Simulation summary

We ran DFT-PBEsol on Al3 C5 Nb3 (P6₃/mmc) and found that its heat of formation is -0.3 eV/atom.

We ran DFT-PBE on Ge1 N8 Si3 Sn2 (Pm) (remark: doubtful) and found that its mh* (harmonic average over directions) is 1.615 m_0.

When TiFe (Pm-3m) is calculated with DFT-PBEsol, the D(E) averaged from about 0.2 eV below to about 0.2 eV above EF is 0.305 states/eV per atom and the average electron speed at the Fermi level is 4.604 10⁵ m/s.

When Al1 Ga1 P2 (P4̄m2) (uniaxial strain ε = +0.8% along [100]) is calculated with r2SCAN+D3(BJ), the strain energy is 0.554 meV per atom and the longitudinal stress in uniaxial tension (+) or compression (−) is 1.125 GPa.